Simulation summary

With the study of a defect (r2SCAN, along one configuration coordinate), we obtain for the Mn_Si defect in ordered CdSn₀.₅Si₀.₅P₂ (No. 82) a full width at half maximum of the defect emission at 300 K of 0.23 eV and a defect Huang-Rhys factor S of 5.9.